- boron segregated at the Ir(111)∥Ti(0001) coincidence interface, one solute atom per 1.02 nm², matched at 16:13 surface cells, rotated by 13.9°, Ti strained by 2.7% and 2.7%: r2SCAN meta-GGA (remark: this method missed its lab check; an idealized interface, with no sites tried inside the Ti; the interface's composition is only metastable; the conductor would break within itself first) Rice-Wang change in the work of separation per solute atom (negative if embrittling) (solute on the Ti fracture surface) 0.12 eV, change in the work of separation per area (solute on the Ti fracture surface) 0.02 J/m²